Compound  Symmetry  Case  Theory  Remark  Result
CsRb2Na3P2  R-3m  using the CsRb2Na3As2 cell parameters  DFT-PBEsol  -  theoretical VBM–CBM gap 0.25 eV
KYTe2  R3m  -  DFT (r2SCAN)  -  mean atomic volume 36.1 Å³ per atom
Na4BaP2  R-3m  -  PET-OMat-S+D3(BJ) (machine-learned potential)  -  stiffness matrix element C44 18.38 GPa; isotropic Poisson ratio (VRH) 0.226; longitudinal sound velocity vl (polycrystalline) 4.612 km s⁻¹; polycrystalline shear wave velocity 2.744 km s⁻¹; θD^el 311.9 K
ZnTiF6  Fm-3m  -  hybrid DFT (HSE06)  -  theoretical VBM–CBM gap 6.68 eV
NaCoF6  R-3  on the lattice of NaIrF6  CHGNet 0.3.0 (machine-learned potential)  without LO-TO splitting  maximum zone-center phonon frequency (no LO-TO splitting) 512 cm^-1
Cd3STe2  Cmc2_1  -  PBEsol+D3(BJ)  doubtful: it includes the strain energy of another functional's geometry  formation energy from the elements -0.37 eV/atom
CdZn3O4  Amm2  -  DFT-PBEsol  doubtful: the gap is so narrow that the bands may be inverted  me* 0.09 m0
RaBaSe2  R-3m  using the RaSrSe2 cell parameters  SOGGA  -  lowest zone-center optical phonon frequency (negative if imaginary) 74.75 cm^-1
HfPt2Au  P4/mmm  using the HfPt2Ni cell parameters  MACE-MPA-0 (machine-learned potential)  -  lowest zone-center optical phonon frequency (negative if imaginary) 118.0 cm^-1
RuCo2Ga  Fm-3m  -  r2SCAN+SOC  -  net magnetic moment μ 1.21 μB/atom
YFe2Si2  Fmmm  -  PBEsol+DMFT  -  theoretical VBM–CBM gap 0.00 eV
Ag2AuSbTe4  I-42m  -  DFT-PBEsol  -  formation energy from the elements 0.04 eV/atom
NbAlCo4  F-43m  -  DFT (r2SCAN)  -  lowest zone-center optical phonon frequency (negative if imaginary) 26.33 cm^-1
half-Heusler ScPtSb  -  (110) in-plane biaxial strain of -3%  PET-MAD-S 1.6 (machine-learned potential)  -  mean atomic volume 20.6 Å³ per atom
MnGa2S2O2  C2  -  M05-2X  not the ground state  maximum atom-resolved spin moment 4.553 Bohr magnetons
Cs2H6GeO6  R-3  -  HSE06+BSE  -  ground-state direct-exciton binding energy 0.846 eV; refractive index at λ = 589 nm from the Bethe–Salpeter equation 1.739
ordered Ta0.5Nb2.5Ru  I4/mmm  -  DFT-PBEsol  -  formation energy from the elements -0.19 eV/atom
Lu4S4TeSe  C2/m  using the Y4S4TeSe cell parameters  DFT-PBEsol  -  theoretical VBM–CBM gap 1.74 eV
PdNi2Al  P4/mmm  P = 2.5 GPa  revTPSS  -  average DOS within approximately ±0.2 eV of the Fermi level 0.728 states/eV per atom; ⟨vF⟩ 2.925 10⁵ m/s; spin polarization P close to the Fermi level -55.23 %; maximum atom-resolved spin moment 0.352 Bohr magnetons
B2AlP2As  I-4m2  -  PET-OMat-S (machine-learned potential)  without LO-TO splitting  maximum zone-center phonon frequency (no LO-TO splitting) 680 cm^-1
LaGe2NbO8  I-4m2  -  DFT-PBEsol  -  isotropically averaged refractive index n(λ → ∞) 2.221; birefringence (ne − no) 0.129
BiTaS4  I4_1/a  -  DFT-PBEsol  doubtful: the cell is unstable against strain in DFT  stiffness matrix element C11 100.1 GPa; stiffness matrix element C12 61.71 GPa; stiffness matrix element C13 46.86 GPa; stiffness matrix element C33 73.69 GPa; stiffness matrix element C44 2.66 GPa
CsYIn2I4Br2  P1  +1% uniaxial strain along [001]  hybrid DFT (HSE06)  -  theoretical VBM–CBM gap 2.98 eV
PtPdCo4  F-43m  -  PET-OMat-S (machine-learned potential)  -  mean atomic volume 12.6 Å³ per atom
HgScAu2Si2  P-6m2  -  hybrid DFT (HSE06)  -  bulk elastic modulus 99 GPa
GaNbO4  I-4  -  PBEsol+U  without LO-TO splitting  maximum zone-center phonon frequency (no LO-TO splitting) 981 cm^-1
Li2TlAsCl6  R-3  -  DFT (r2SCAN)  -  formation energy from the elements -1.37 eV/atom
SnTe2  P2_1/c  -  DFT (LDA)  doubtful: the gap is so narrow that the bands may be crossed or inverted  theoretical Eg (direct) 0.448 eV
HfNbSe2Te2  P-3m1  -  rVV10  -  average DOS within approximately ±0.2 eV of the Fermi level 0.627 states/eV per atom; arithmetic mean of the Voigt and Reuss shear moduli 22.47 GPa; Young's modulus (Voigt–Reuss–Hill average) 55.56 GPa; stiffness matrix element C11 88.16 GPa; stiffness matrix element C12 18.84 GPa; stiffness matrix element C13 16.23 GPa
SrMg4Sc  F-43m  +2.4% axial strain along [110] at fixed cross-section  r2SCAN+D3(BJ)  -  theoretical VBM–CBM gap 0.00 eV
PtPdAgSb  F-43m  -  RPA@r2SCAN  -  formation energy from the elements -0.25 eV/atom
SrAu2Cd  R-3m  using the SrAu2In cell parameters  DFT (r2SCAN)  -  intrinsic resistivity at 300 K 12.7 uOhm cm